Computed values

Within LAK, Au8Pd3 [#12] is found to have a density of states within about 0.4 eV of the Fermi level of 0.263 states/eV per atom.
Co2FeB [#62] ((100) biaxial strain, ε = +1%) was studied in DFT-PBEsol, where its density of states within about 0.4 eV of the Fermi level equals 0.940 states/eV per atom, its spin polarisation near the Fermi level equals -51.09 %, its largest spin moment on one atom equals 2.273 μB, its energy relative to the unstrained cell equals 1.261 meV/atom and its mean in-plane stress, positive in tension equals 2.245 GPa.
Within hybrid DFT (HSE06), SnZrSe2Te2 [#164] is found to have a density of states within about 0.4 eV of the Fermi level of 0.112 states/eV per atom.
NiIr3Si2 [#122] was studied in vdW-DF-cx, where its density of states within about 0.4 eV of the Fermi level equals 0.643 states/eV per atom.
Within DFT (LDA), Ni3CoSi4 [#26] ((001) biaxial strain, ε = -3%) is found to have a density of states within about 0.4 eV of the Fermi level of 0.281 states/eV per atom.
Y6N5F [#12] ((001) biaxial strain, ε = +1%) was studied in DFT (r2SCAN), where its density of states within about 0.4 eV of the Fermi level equals 0.207 states/eV per atom, its energy relative to the unstrained cell equals 2.716 meV/atom and its mean in-plane stress, positive in tension equals 3.122 GPa.
Zn6Cu4PtPd [#139] was studied in vdW-DF3-opt1, where its density of states within about 0.4 eV of the Fermi level equals 0.301 states/eV per atom.
Within N12, BiSnCu2 [#164] (P-3m1 ordered phase, 50% dissimilar pairs) is found to have a density of states within about 0.4 eV of the Fermi level of 0.377 states/eV per atom.
CoPd2K2S4 [#69] (non-spin-polarized) was studied in WC, where its density of states within about 0.4 eV of the Fermi level equals 0.582 states/eV per atom.
Within DFT (r2SCAN), Nb2BiScBa2O9 [#65] is found to have a density of states within about 0.4 eV of the Fermi level of 0.373 states/eV per atom.
Sn3Np [#123] ((100) plane strained biaxially by +1.5%, remaining dimensions unchanged) was studied in DFT (r2SCAN), where its density of states within about 0.4 eV of the Fermi level equals 0.693 states/eV per atom and its largest spin moment on one atom equals 3.939 μB. Experimentally, unstrained Sn3Np (AuCu3 type, Pm-3m) has an ordered moment of 0.29 μB (for Np, from Mössbauer effect, not neutrons).
Within DFT (LDA), MnB2 [P6/mmm] (+2.4% uniaxial strain along [0001]) is found to have a density of states within about 0.4 eV of the Fermi level of 0.318 states/eV per atom, a largest spin moment on one atom of 1.971 μB, a magnetocrystalline anisotropy (positive for an easy axis) of -0.031 meV/atom, a magnetocrystalline anisotropy per volume (positive for an easy axis) of -0.692 MJ/m³, an orbital moment of the most magnetic element of 0.005 μB and an energy relative to the unstrained cell of 3.709 meV/atom. In experiments on unstrained MnB2 (P6/mmm), the ordered moment is 2.6 μB (for Mn, 77 K).
Within BEEF-vdW, Co13Ir3 [#35] is found to have a density of states within about 0.4 eV of the Fermi level of 1.099 states/eV per atom, a spin polarisation near the Fermi level of -26.30 % and a largest spin moment on one atom of 1.730 μB.
Within HISS, W2Ru4IrPt [C2] (C2 order) is found to have a density of states within about 0.4 eV of the Fermi level of 0.264 states/eV per atom.
Within rev-vdW-DF2, Sc3TeS2 [#164] (at 1 GPa) is found to have a density of states within about 0.4 eV of the Fermi level of 0.602 states/eV per atom.
Within hybrid DFT (HSE06), ZrSn3S7Te [P3m1] (+1.6% uniaxial strain along [1-100]) is found to have a density of states within about 0.4 eV of the Fermi level of 0.109 states/eV per atom.